According to PBEsol, FeMo$_2$ (P$\bar{3}$m1, no. 164) (P$\bar{3}$m1 atomic arrangement with 42% mixed pairs) has a ΔH$_f$ of 0.13 eV atom⁻¹.
According to PBEsol, a 2D sheet of SiTe$_3$Zn has a ΔH$_f$ of -0.02 eV atom⁻¹.
At the SCAN level, GaHf$_5$Sn$_3$ (P6$_3$/mcm, no. 193) (remark: doubtful: it includes the strain energy of another functional's geometry) shows a ΔH$_f$ of -0.57 eV atom⁻¹.
According to MACE-MPA-0 (machine-learned potential), Li$_3$Se$_2$TaTe$_2$ (Cc, no. 9) has a ΔH$_f$ of -0.89 eV atom⁻¹.
At the PBEsol level, Li$_2$NbO$_6$Ta (P4/m, no. 83) (remark: doubtful: it includes the strain energy of another functional's geometry) shows a ΔH$_f$ of -2.59 eV atom⁻¹.
At the r2SCAN level, CoMo$_3$ (P4/mmm, no. 123) (remark: doubtful: it includes the strain energy of another functional's geometry) shows a ΔH$_f$ of 0.14 eV atom⁻¹.
According to PET-OMAD-S (machine-learned potential), Li4Au2AlPb (R3m) has a ΔH$_f$ of -0.45 eV atom⁻¹.
According to LDA, BiTaSe4 (P2/m) has a ΔH$_f$ of -0.50 eV atom⁻¹.
At the RPBE level, SnGe2SiO8 (C2) (remark: doubtful: it includes the strain energy of another functional's geometry) shows a ΔH$_f$ of -1.64 eV atom⁻¹.
At the MACE-MPA-0 (machine-learned potential) level, Al$_2$PtRh (P4/mmm, no. 123) shows a ΔH$_f$ of -1.01 eV atom⁻¹.
At the PBEsol level, BaO$_6$PbZr$_2$ (I4mm, no. 107) shows a ΔH$_f$ of -2.98 eV atom⁻¹.
At the rVV10 level, Au$_8$SSe$_6$W (P3m1, no. 156) shows a ΔH$_f$ of 0.33 eV atom⁻¹.
According to PBEsol, F$_4$MgNi (Cmmm, no. 65) has a ΔH$_f$ of -2.60 eV atom⁻¹.
According to r2SCAN, AlGaP$_2$ (Cm, no. 8) has a ΔH$_f$ of -0.62 eV atom⁻¹.
At the PET-MAD-S 1.6 (machine-learned potential) level, CdP$_2$Si (R3m, no. 160) (remark: doubtful: it includes the strain energy of another functional's geometry) shows a ΔH$_f$ of -0.06 eV atom⁻¹. As measured, CdP2Si (I-42d) has a formation enthalpy of -108.8 kJ/mol.
At the MACE-MPA-0 (machine-learned potential) level, Hf$_2$N$_4$NbTi (Pmmm, no. 47) shows a ΔH$_f$ of -1.59 eV atom⁻¹.